Crystal & Symmetry & Case & Method & Surface energy [J/m2] \\
\hline
γ-nitrogen (N) & - & (210) slab & r2SCAN+rVV10 & 0.05 \\
NaNb₂O₄(AsO₄) & P2₁/c, no. 14 & (104̄) slab & r²SCAN & 0.85 \\